TASK predicts that an O vacancy with added 2 H near the interface of orthorhombic Hf0.5Zr0.5O2(100) on amorphous SiO2 (3.0 Å into the orthorhombic Hf0.5Zr0.5O2 from interface 1) (remark: one site in one model; the passivant doesn't stay bonded at the defect; a nearby site is lower; a lower state of another sort isn't counted; its depth differs with its charge; the same calculation in HSE06 missed its lab check) has a CTL (+4/+2) relative to the o-Hf0.5Zr0.5O2 VBM of 2.16 eV.
hybrid DFT (HSE06) predicts that an O vacancy with added 2 H near the interface of orthorhombic Hf0.5Zr0.5O2(100) on amorphous Al2O3 (0.0 Å into the amorphous Al2O3 from interface 1) (remark: one site in one model; this method missed its lab check) has a CTL (+2/0) relative to the o-Hf0.5Zr0.5O2 VBM of 4.09 eV.